{"compound": "O vacancy with added NH near the interface of amorphous SiO2 on amorphous InGaZnO4", "system": "distance from interface 1 into the amorphous InGaZnO4: 3.3 Å", "method": "HISS", "remark": "one site in one model; includes a wider rearrangement of the stack; not checked against measurements", "E_B vs. free NH radical, positive if bound, constant charge +1 [eV]": 2.30, "E_B vs. free NH radical, positive if bound, constant charge 0 [eV]": 4.09, "binding energy of NH relative to the free radical (Fermi energy at the a-InGaZnO4 conduction-band minimum, positive if favourable) [eV]": 4.09}